r2SCAN+D4 gives orthorhombic Mg$_{2}$AsN$_{3}$ [Cmc2$_{1}$] a conduction-band effective mass of 0.29 m₀.

DFT (PBEsol) gives tetragonal NaAgGa$_{2}$Te$_{4}$ [I$\bar{4}$] a conduction-band effective mass of 0.10 m₀.

HSEsol gives monoclinic PbSnS$_{3}$ [C2/m] a conduction-band effective mass of 0.31 m₀.

r2SCAN+rVV10 gives trigonal AgSnGaF$_{6}$ [P3] (remark: doubtful) a conduction-band effective mass of 1.28 m₀.